| Formula | System | Functional | Remark | Infrared intensity I⊥ (per cell, field perpendicular to the surface plane) [km/mol] |
|---|---|---|---|---|
| hydroxylated α-cristobalite SiO2(101) (single silanols, 4.9 OH/nm²) | band of the torsion of OH bonded to Si (one mode per cell) at the reacting site before the step O-Ru(C5H5)(CO)2* + H2O → O-Ru(OH)(CO)2* + CpH (earlier: RuCpEt(CO)2 binds at O-H and loses Et as C2H6), 1.6 nm² cell | r2SCAN+rVV10 | not checked against measurements; less sure, as it couples to atoms that were held | 10 |